Calculations on a C atom (bonded to H and 2 C, and to Co of the surface; C-C 1.43 to 1.44 Å, C-surface Co 2.36 Å; one of 2 alike) of intact adsorbed PhSH on bare Co(0001) (coverage 1.19 per nm²) with RPBE ΔSCF on r2SCAN+rVV10 geometries (remark: not checked against measurements; at best metastable, as a reacted form is lower) yield a core-level C 1s binding-energy shift (relative to C bonded to H and 2 C in gaseous PhSH, C-C 1.39 to 1.40 Å, after adding the adsorbate-free surface's work function) of -0.59 eV. With RPBE ΔSCF on r2SCAN+rVV10 geometries, we obtain for a C atom (in CH3; bonded to 3 H, and to 2 Cu of the surface) of the adsorbed product of the step AlMe3 → AlMe2* + Me* on bare (110)-oriented copper surface (surface coverage 0.93 nm⁻²) (remark: not checked against measurements; the product may have lower forms) a core-level C 1s binding-energy shift (relative to C bonded to 3 H and Al in gaseous AlMe3, after adding the adsorbate-free surface's work function) of -1.63 eV. Calculations on a C atom (in C9H9O3Ru; bonded to O and Ru) of the adsorbed product of the step Ru(dmbd)(CO)3 → C9H9O3Ru* + H* (Ru(dmbd)(CO)3 dissociates at a C-H bond of one of the diene's methyls; dmbd = 2,3-dimethylbutadiene) on Pt(111)-(2×2) with 0.25 ML of O in fcc sites (surface coverage 0.94 nm⁻²) with r2SCAN ΔSCF on r2SCAN+rVV10 geometries (remark: not checked against measurements; the program warned about the relaxation's electronic state; the product may have lower forms) yield a core-level C 1s binding-energy shift (relative to C bonded to O and Ru in gaseous Ru(dmbd)(CO)3, after adding the adsorbate-free surface's work function) of -0.80 eV, an initial-state part of the C 1s shift (relative to C bonded to O and Ru in gaseous Ru(dmbd)(CO)3, after adding the adsorbate-free surface's work function) of 1.49 eV and a final-state (screening) part of the C 1s shift (relative to C bonded to O and Ru in gaseous Ru(dmbd)(CO)3, after adding the adsorbate-free surface's work function) of -2.29 eV. Calculations on a C atom (bonded to 3 H and N; one of 2 alike) of intact adsorbed SiH3(NMe2) on bare CoSi2(111), ending in a Si-Co-Si trilayer (coverage 0.91 per nm²) with r2SCAN ΔSCF on r2SCAN+rVV10 geometries (remark: not checked against measurements; at best metastable, as a reacted form is lower) yield a core-level C 1s binding-energy shift (relative to C bonded to 3 H and N in gaseous SiH3(NMe2), after adding the adsorbate-free surface's work function) of -0.48 eV, an initial-state part of the C 1s shift (relative to C bonded to 3 H and N in gaseous SiH3(NMe2), after adding the adsorbate-free surface's work function) of 1.77 eV and a final-state (screening) part of the C 1s shift (relative to C bonded to 3 H and N in gaseous SiH3(NMe2), after adding the adsorbate-free surface's work function) of -2.25 eV. Calculations on a C atom (in C4H13N2OSn; bonded to 3 H and N; C-N 1.46 Å; one of 2 alike) of the adsorbed product of the step O-Sn(NMe2)3* + H2O → O-Sn(NMe2)2(OH)* + HNMe2 (earlier: Sn(NMe2)4 binds at O-H and loses NMe2 as HNMe2) on amorphous InGaZnO₄ with a surface OH density of 6.9 nm⁻² (surface coverage 0.86 nm⁻²) with HSE06 ΔSCF on r2SCAN+rVV10 geometries (remark: not checked against measurements; one small patch, and a learned potential made the glass; the surface is metastable, as it has a lower form; the product may have lower forms) yield a core-level C 1s binding-energy shift (relative to C bonded to 3 H and N in gaseous Sn(NMe2)4) of -1.33 eV. With PBEsol ΔSCF on r2SCAN+rVV10 geometries, we obtain for a C atom (in C5H7CuO2; bonded to O and 2 C; one of 2 alike) of the adsorbed product of the step Cu(acac)2 → Cu(acac)* + acac* on bare (111)-oriented aluminum surface (surface coverage 0.91 nm⁻²) (remark: not checked against measurements; the product may have lower forms; a charge-transfer final state, so the main line may lie higher) a core-level C 1s binding-energy shift (relative to C bonded to 4 H in gaseous CH4, after adding the adsorbate-free surface's work function) of -0.72 eV. Calculations on a C atom (in C6H18N3Sn; bonded to 3 H and N; C-N 1.48 Å; one of 2 alike) of reacted Sn(NMe2)4 (split into C6H18N3Sn (on In) and C2H6N (on P)) on bare InP(110) (coverage 0.68 per nm²) with r2SCAN ΔSCF on r2SCAN+rVV10 geometries (remark: not checked against measurements; other products may be lower) yield a core-level C 1s binding-energy shift (relative to C bonded to 3 H and N in gaseous Sn(NMe2)4) of -0.66 eV, an initial-state part of the C 1s shift (relative to C bonded to 3 H and N in gaseous Sn(NMe2)4) of 0.88 eV and a final-state (screening) part of the C 1s shift (relative to C bonded to 3 H and N in gaseous Sn(NMe2)4) of -1.54 eV. Calculations on a C atom (bonded to 3 H and Pt; one of 2 alike) of intact adsorbed Pt(MeCp)Me3 on bare, unpassivated (1̄11) surface of the monoclinic polymorph of HfO₂ (surface coverage 0.76 nm⁻²) with PBEsol ΔSCF on r2SCAN+rVV10 geometries (remark: not checked against measurements) yield a core-level C 1s binding-energy shift (relative to C bonded to 3 H and Pt in gaseous Pt(MeCp)Me3) of -0.02 eV. Calculations on a C atom (in C4H10AlO; bonded to 3 H and C; one of 2 alike) of reacted AlMe2(OiPr) (split into C4H10AlClO (with Cl from the slab, with no bond to the surface) and CH3 (on Si)) on chlorine-passivated Si(111) surface with one Cl per outermost Si atom (surface coverage 0.87 nm⁻²) with HSE06 ΔSCF on r2SCAN+rVV10 geometries (remark: not checked against measurements; other products may be lower) yield a core-level C 1s binding-energy shift (relative to C bonded to 3 H and C in gaseous AlMe2(OiPr)) of -0.72 eV. With HSE06 ΔSCF on r2SCAN geometries, we obtain for Ag on Si's site in 4H-SiC (P63mc) (4H polytype, charge -3, on the Si site with 4 C at 1.88 to 1.89 Å, atom: C with 3 Si at 1.79 Å and 1 Ag at 2.14 Å, 2.1 Å from the defect) (remark: such values missed their lab check) a core-level C 1s binding-energy shift (relative to the same site in the perfect crystal) of -2.39 eV and a core-level C 1s binding-energy shift (relative to the mean over C's sites in the perfect crystal) of -2.36 eV. With PBEsol ΔSCF on r2SCAN+rVV10 geometries, we obtain for a C atom (bonded to H and 2 C) of intact adsorbed NiCp2 on clean RuAl(110) (surface coverage 1.00 nm⁻²) (remark: not checked against measurements; partly dissociated, with a bond stretched by over 18%) a core-level C 1s binding-energy shift (relative to C bonded to 4 H in gaseous CH4, after adding the adsorbate-free surface's work function) of -2.40 eV. Calculations on a C atom (bonded to 3 H and Al; C-Al 1.97 Å) of intact adsorbed AlMe2Cl on clean GaAs(110) (surface coverage 0.74 nm⁻²) with PBEsol ΔSCF on r2SCAN+rVV10 geometries (remark: not checked against measurements) yield a core-level C 1s binding-energy shift (relative to C bonded to 3 H and Al in gaseous AlMe2Cl) of -1.80 eV.